r2SCAN+SOC predicts that Al3 Cu1 Ru2 (Cmmm, No. 65) (under an applied pressure of 2.5 GPa) has a cell volume per atom of 12.9 Å³ per atom.